crystal; symmetry; case; functional; remark; result
the aqueous conversion of [In(C6H4O2)(H2O)4]⁺ (octahedral, singlet, ligand bound by 2 phenolic O) to [In(C6H5O2)(OH)(H2O)4]⁺ (octahedral, singlet, ligand bound by 1 phenolic O, protonated at phenolic O); -; "balanced by liquid water; ligand, in any protonation state: catecholate"; PBE0-D3(BJ)/SMD//B3LYP-D4 with no outer waters; not checked against measurements; ΔG° at 25 °C 22.6 kJ/mol
decomposition of surface-bound HCOO to surface-bound CO2 and hydrogen adatom on Ru(0001); -; -; harmonic transition-state theory on optB88-vdW//rev-vdW-DF2; the same calculation in rev-vdW-DF2 missed its lab check on barriers; "log10 of the forward rate constant in s⁻¹ at 200 °C 5.4; log10 of the forward rate constant in s⁻¹ at 300 °C 6.7; log10 of the forward rate constant in s⁻¹ at 400 °C 7.6; log10 of the reverse rate coefficient in s⁻¹ per surface site at 300 °C, for unit coverages of the reacting species 8.3"
Br/Si(100), coverage 10.2 Br nm⁻², adsorbed on the clean p(2×2) buckled-dimer reconstruction; -; 1.18 nm² cell; r²SCAN+rVV10; "a rebuilt layer, which a real surface needn't reach; this method missed its lab check on level shifts"; shift of the vacuum level from the unmodified surface, relative to the potential deep in the slab 0.53 eV
H/GaN(000-1); -; "reaction SiH4(g) + H* → SiH3* + H2(g) (exchange with a surface group; the molecule's H atom bonds to the surface group's H atom, and the rest of the molecule stays on the surface) at a surface N atom, H on three top atoms in four, 1.05 nm² cell"; r²SCAN+rVV10; not checked against measurements; "E_a (relative to the adsorbed state) 0.74 eV; apparent activation energy (TS relative to the separated reactants) 0.30 eV; reverse activation barrier measured from the adsorbed final state 0.71 eV; energetic span δE, max(E_j − E_i) with state j after state i, desorption included 0.74 eV"
CaF2; Fm-3m; O on F's site next to a vacancy of F, charge 0, atom: F with 4 Ca at 2.31 to 2.51 Å, 2.5 Å from the defect; r²SCAN; -; "ground-state q_Bader(F) -0.85 e; change in F Bader charge relative to the perfect crystal 0.00 e"
the reaction CH3CH(CH2)NC(CH3)O* → CH3CH(CH)NC(CH3)O* + H* on Co(0001); -; -; rev-vdW-DF2; not checked against measurements; energy of reaction with all species adsorbed separately -0.12 eV
rearranged variant of OH/a-SiO2 after 1.4 Cl-for-OH substitutions per nm²; -; reaction OH(surface) + 1/2 Cl2(g) → Cl(surface) + 1/2 O2(g) + 1/2 H2(g), 1.45 nm² cell; HSE06//r²SCAN+rVV10; "not checked against measurements; one patch of a glass that a learned potential made"; average ΔE of reaction over the coverage range from zero to the present coverage 1.82 eV
zirconium(III) nitride (ZrN); Fm-3m, No. 225; Ru solute, rich limits set by the pure elements or spontaneous vacancies, ignoring other compounds; RPBE on r²SCAN geometries; not checked against measurements; "activation energy for interstitial diffusion at equilibrium under Zr-rich conditions, referenced to the most stable site 4.72 eV; activation energy for interstitial diffusion at equilibrium under N-rich conditions, referenced to the most stable site 6.21 eV"
RuAl(110) (clean surface); -; "surface Ru atom (bonded to 6 Al and 4 Ru, and to 2 C of the adsorbate; 0.2 Å above the adsorbate-free surface's top heavy atom; one of 2 alike) beside intact adsorbed aniline, coverage 1.00 per nm²"; PBEsol ΔSCF on r²SCAN+rVV10 geometries; "its lab check passed, but had no case like this; its calibration, in a metal, may not carry over"; Fermi-referenced Ru 3d5/2 XPS binding energy calibrated to a single measured peak 278.89 eV
gas-phase negative ion formation via e⁻ + ZnH(SiH3) → Zn(SiH3) + H⁻; -; -; ωB97M-V//ωB97X-D3(BJ); not checked against measurements; thermodynamic threshold (T = 0 K) 2.49 eV
amorphous In-Ga-Zn oxide (In:Ga:Zn = 3:2:1); -; "O atom (neighbours Ga at 1.92 Å (which has 4 O), In at 2.16 Å (5 O), In at 2.17 Å (6 O), In at 2.31 Å (5 O); 1.73 Å from the defect) at an O vacancy holding one H (charge -1; as H on metal; the missing O was bonded to 2 In and 2 Ga; nearest metals In at 2.0 Å, In at 2.3 Å, Ga at 2.3 Å, Ga at 2.3 Å and In at 2.9 Å)"; HSE06 on r²SCAN geometries; "such values missed their lab check; a learned potential made the glass; it may ionize in a larger cell; metals trap two of the electrons, and in HSE06 such forms are almost never as stable as charge +1"; "¹⁷O quadrupolar coupling constant C_Q 2.88 MHz; quadrupolar asymmetry parameter η_Q 0.54"
gas-phase dissociative electron attachment e⁻ + SiMe2(SH) → SiMe2 + SH⁻; -; -; CCSD(T)//ωB97X-D3(BJ); not checked against measurements; thermodynamic threshold (T = 0 K) 0.56 eV
tetragonal barium metatitanate; -; substitutional Cr on the Ti site; DD-RSH-CAM; the perfect host is probably unstable at 0 K; "distance between Cr and its nearest neighbor O in the -1 charge state 1.96 Å; displacement of Cr from the lattice site in charge state -1 0.08 Å"
gas-phase dissociative ionization e⁻ + VCl3(OEt) → VCl3 + OEt⁺ (rearranged) + 2 e⁻; -; -; B2GP-PLYP-D3(BJ)//ωB97X-D3(BJ); not checked against measurements; thermodynamic threshold (T = 0 K) 9.94 eV
amorphous In-Ga-Zn oxide (In:Ga:Zn = 1:1:4); -; "Ga atom (bonded to 5 O; 3.54 Å from the defect) at an O vacancy holding one H (charge +1; as H on metal; the missing O was bonded to 1 Ga and 3 Zn; nearest metals Ga at 1.7 Å, Zn at 1.9 Å, Zn at 2.5 Å, Zn at 2.6 Å and Zn at 3.2 Å)"; r²SCAN; "not checked against measurements; a learned potential made the glass; includes a lasting rearrangement of the glass; without the cell's charged background, about 0.2 eV higher per unit of positive charge; with the core hole its sign may differ"; "initial-state Ga 1s binding energy relative to the average for gallium in the defect-free film -0.11 eV; defect-induced initial-state shift in the Ga 1s binding energy of the same atom -0.01 eV"
SiH2I2 adsorbed on the silicon-terminated (021) face of the C49 polymorph of TiSi2 (a axis shortest, b axis longest); -; -; r²SCAN+rVV10//rev-vdW-DF2; the same calculation in rev-vdW-DF2 missed its lab check; "adsorption energy, with more negative values meaning stronger binding -0.49 eV; formation energy (gas-phase references: HI, SiH4, H2) -1.89 eV"
gaseous BaI; -; name: barium monoiodide; ωB97X-D3(BJ); the neutral has a lower form; Ba–I separation 2.928 Å
SiN(CH3)2_ads + H_ads -> HN(CH3)2_ads + Si_ads on NiSi2(111) (Si-terminated); -; -; optB88-vdW//rev-vdW-DF2; "the same calculation in rev-vdW-DF2 missed its lab check; the saddle is only one stage's, and another may be higher; DFT didn't follow the whole path"; activation energy E_a (reference: reactants adsorbed separately) 0.96 eV
free-standing ZrO2 slab (parent phase: monoclinic P21/c, orientation: (-111), cation layers: 6); -; 2×1 cell, bare; r²SCAN+rVV10; this method missed its lab check; "relative change in interlayer spacing from the bulk value for cation layers 1 and 2 (layer 1 at the surface, mean of the two faces) 0.5 %; relative change in interlayer spacing from the bulk value for cation layers 2 and 3 (layer 1 at the surface, mean of the two faces) 0.2 %; relative change in interlayer spacing from the bulk value for cation layers 3 and 4 (layer 1 at the surface, mean of the two faces) 0.2 %"
zinc blende GaN with Mg on 8.33% of the cation sites and Ti on 8.33% of the cation sites; -; stress-free, one quasi-random Ga40Mg4Ti4N48 cell; r²SCAN+rVV10; -; "average effective coordination number of Ga 4.0; average first-shell bond length of Ga 1.947 Å; average effective coordination number of Ti 4.0; average first-shell bond length of Ti 1.922 Å; average effective coordination number of Mg 4.0; average first-shell bond length of Mg 2.042 Å"
an adlayer of dmap on Ni/Si-terminated NiSi(111); -; 1.54 nm² cell, dmap: 1-dimethylamino-2-propoxide; rev-vdW-DF2; -; "work function for an areal density of 0.6 adsorbates per nm² 3.84 eV; average net Bader charge on each adsorbate at 0.6 nm^-2 -0.82 e; work function for an areal density of 1.3 adsorbates per nm² 3.06 eV; average net Bader charge on each adsorbate at 1.3 nm^-2 -0.85 e; work function for an areal density of 1.9 adsorbates per nm² 2.56 eV; average net Bader charge on each adsorbate at 1.9 nm^-2 -0.87 e"
Si:Ga (Fd-3m, [Ga] = 9.2×10²⁰ cm⁻³, 1.85% of Si sites); -; periodic array of neutral dopants, at the undoped r2SCAN lattice, no spin-orbit coupling; r²SCAN; the same calculation in HSE06 missed its lab check; calculated doping-induced band gap change between the host-like band edges -0.104 eV
gas-phase transition state leading from CoCl2 and SiH4 to the oxidative-addition product CoH(SiH3)Cl2; -; sextet path; ωB97X-D3(BJ); -; "unsigned imaginary frequency ν_i 1326 cm-1; q_Hirshfeld (first reactant fragment) -0.01 e; integrated spin density on the atoms of reactant 1 4.43"
gas-phase reaction W(CO)5(OH2) → W(CO)5 + H2O; -; -; r²SCAN-D4//PBE0-D3(BJ); this method missed its lab check; BDE at 298 K 89.8 kJ/mol
pair of neutral Zr and Sn atoms in vacuum; -; lowest electronic state found, classical scattering by the repulsive part of the potential, by centre-of-mass energy; scalar-relativistic PBE0; not checked against measurements; "transport cross section at 100 eV 5.35 Å²; transport cross section at 300 eV 3.33 Å²; transport cross section at 1000 eV 1.85 Å²; transport cross section at 3000 eV 0.994 Å²"
F_O in amorphous Ga-Zn oxide (Ga:Zn = 2:1); -; charge -1, as a fluoride ion, with two electrons trapped near it, with F bonded to Ga at 1.95 Å, Ga at 1.95 Å; r²SCAN; a learned potential made the glass; "highest defect-mode frequency in the harmonic, fixed-host approximation 408 cm-1; net charge on that F (Bader partitioning) -0.80 e"
TiBr4(ads) + AlCl2(ads) → AlBrCl2(ads) + TiBr3(ads) on Al-terminated γ-TiAl(110); -; -; r²SCAN+rVV10//rev-vdW-DF2; "this method puts whole depositions too far uphill; the energy of spin polarization is rev-vdW-DF2's; the slab's lower magnetic state isn't used"; energy of reaction with all species adsorbed separately 0.20 eV
amorphous In-Ga-Zn oxide (In:Ga:Zn = 3:1:2); -; "O atom (bonded to 2 In and 1 Zn; to 3 In and 1 Zn without the defect; 2.55 Å from the defect) at an O vacancy holding one H (charge +1; as H on metal; the missing O was bonded to 1 In, 1 Ga and 2 Zn; nearest metals Ga at 1.7 Å, In at 2.2 Å, Zn at 2.9 Å, Zn at 3.0 Å and Zn at 3.0 Å)"; r²SCAN; "such values missed their lab check; a learned potential made the glass; includes a lasting rearrangement of the glass; the sign means little, as η is near 1"; "¹⁷O quadrupolar coupling constant C_Q 4.58 MHz; quadrupolar asymmetry parameter η_Q 0.93"
bare anatase TiO2(101); -; etch step CH3F(g) → CH3 (on 1 O) + F (on 1 Ti) (CH3F breaking its C-F bond), 1.16 nm² cell; RPBE//r²SCAN+rVV10; not checked against measurements; "ΔE_ads before reaction (negative if bound) 0.00 eV; ΔE_rxn (separated reactants → product) -0.58 eV"
appearance of S⁺ from gas-phase SO under electron impact (co-products: O + 2 e⁻); -; -; CCSD(T)//ωB97X-D3(BJ); not checked against measurements; thermodynamic threshold (T = 0 K) 15.49 eV
gas-phase negative ion formation via e⁻ + MoO(NH2) → Mo(NH2) + O⁻; -; -; B2GP-PLYP-D3(BJ)//ωB97X-D3(BJ); "not checked against measurements; a structure keeps a stray imaginary mode"; thermodynamic threshold (T = 0 K) 5.38 eV
polar Pca2₁ ZrO2 containing Gd on 12.5% of cation sites together with compensating O-site vacancies on 3.12% of O sites; -; (001) film at 0% biaxial strain, one quasi-random Zr28Gd4O62 cell; r²SCAN+rVV10; "not checked against measurements; a more distorted form of the stress-free polar phase is lower"; "mean static dielectric constant at fixed strain 26.5; out-of-plane static dielectric constant at fixed strain 32.7; one third of the trace of the optical dielectric tensor 4.88; static k value along the long a-axis at fixed strain 20.8; static dielectric constant along b at fixed strain 26.1; static dielectric constant along the polar c axis at fixed strain 32.7"